Simulation summary

When CsGeI6Np (space group C2, no. 5) is calculated with r2SCAN+U, the E_f is -1.14 eV/atom.
We ran r²SCAN on the manganese nickel rhodium nitride Mn2NiRhN (space group P4/mmm, no. 123) and found that its average interband dielectric loss factor ε″ over the 800–2500 nm band is 39.
When intermetallic VFeNiRu (space group Pmmm, no. 47) is calculated with r²SCAN, the D(EF) is 0.66 per eV per atom.
When Na2O6SnTe (space group P2_1/c, no. 14) is calculated with HSE06, the theoretical direct gap Eg^dir is 3.00 eV, the theoretical electronic band gap Eg with SOC included is 3.00 eV and the theoretical Eg^dir (with SOC) is 3.00 eV.
When C12H10Cl2N2S2 (space group Cc) is calculated with r2SCAN+rVV10, the shortest H–N bond length is 1.01 angstrom, the shortest C–H bond length is 1.08 angstrom, the shortest C–N bond length is 1.35 angstrom, the nearest-neighbour spacing d(C–C) is 1.38 angstrom, the shortest C–Cl bond length is 1.73 angstrom and the shortest C–S bond length is 1.75 angstrom.
When the gadolinium yttrium oxide GdYO3 (space group Pnma, no. 62) is calculated with r²SCAN, the ΔE to next VB (same spin) is 0.01 eV.
We ran r²SCAN on Cd2IP3 (space group C2/c, no. 15) and found that its E above hull is 4 meV/atom, its atomization energy per atom is 2.59 eV/atom, its ρ_calc is 5.07 g/cm^3 and its formation energy E_f calculated with spin–orbit coupling (SOC) is -0.326 eV/atom.
We ran HSE06 on copper(III) oxide (space group Ia-3, no. 206) and found that its theoretical Eg is 0.95 eV.